Simulation summary

At the r²SCAN+rVV10 level, ThHBr2 (R3m) shows a sizes of spin moments (with spin-orbit coupling, Th) of 0.25 μB. According to r2SCAN, marcasite-type MnSb2 (Pnnm) has a sizes of spin moments (with spin-orbit coupling, Mn) of 3.54 μB. At the r2SCAN level, CoRh4Ir5 (P4/mmm) shows a sizes of spin moments (with spin-orbit coupling, Co) of 1.92 μB. At the r2SCAN level, UAg4Se5 (I4/m) shows a sizes of spin moments (with spin-orbit coupling, U) of 1.33 μB.